| Crystal | Space group | Method | Phonon-limited resistivity at 300 K along the most conductive direction (r2SCAN) [uOhm cm] | Resistivity ratio of the least conductive to the most conductive direction at the r2SCAN level | Phonon-limited resistivity at 77 K from the Ziman formula (r2SCAN) [uOhm cm] | Temperature coefficient of the phonon-limited resistivity at 300 K in r2SCAN [% per K] | Electron transport lifetime τ_tr at 300 K (Drude model, r2SCAN) [fs] | Intraband plasma energy at the r2SCAN level [eV] |
|---|---|---|---|---|---|---|---|---|
| Mg2Rh | I4/mmm | r²SCAN | 4.96 | 1.4 | 0.94 | 0.371 | 25.8 | 5.56 |